compound; system; theory; remark; stable charge state at the VBM of amorphous La2O3 [e]; equilibrium defect charge in the n-type limit, E_F = E_C of amorphous La2O3 [e]
defect complex V_O + 2 H near the heterointerface of an amorphous La2O3 film on amorphous SiO2; 6.0 Å into the amorphous SiO2 from interface 1; DFT-HSE06; "one site in one model; shallow levels aren't counted; the passivant doesn't stay bonded at the defect; includes a wider rearrangement of the stack"; 4; 0.00